- monoclinic hafnium oxide [P2_1/c, no. 14], Ba_Hf–Ta_Hf complex, charge 0, spin 1/2, about C1 symmetry, nucleus: Hf with 7 O at 1.97 to 2.45 Å, 2.27 Å from the atom with the most spin: r2SCAN on HSE06 geometries (remark: this charge is never the stable one; the isotropic part lacks core polarization) A_iso(¹⁷⁷Hf) -19.8 MHz, ¹⁷⁷Hf anisotropic hyperfine parameter b (A∥ = a + 2b) -0.54 MHz
- HfZrO4 (HZO) [Pc, no. 7], N_O–Y_Zr complex, polar orthorhombic phase, Hf and Zr in alternate (001) planes, charge +1, spin 1/2, on the O site with 2 Hf and 1 Zr at a mean 2.11 Å, about C1 symmetry, nucleus: Hf with 6 O at 2.07 to 2.29 Å and 1 N at 2.23 Å, 2.23 Å from the atom with the most spin: PBEsol on HSE06 geometries (remark: the isotropic part lacks core polarization) A_iso(¹⁷⁷Hf) 8.28 MHz, ¹⁷⁷Hf anisotropic hyperfine parameter b (A∥ = a + 2b) 4.45 MHz
- HfSiO4 (hafnium silicate) [I4_1/amd, no. 141], F_O–Ti_Hf complex, charge -1, spin 1, about Cs symmetry, nucleus: Hf with 8 O at 2.10 to 2.31 Å, 3.55 Å from the atom with the most spin: r2SCAN on HSE06 geometries (remark: hardly checked against measurements for such a metal; the isotropic part lacks core polarization) A_iso(¹⁷⁷Hf) 6.61 MHz, ¹⁷⁷Hf anisotropic hyperfine parameter b (A∥ = a + 2b) -0.17 MHz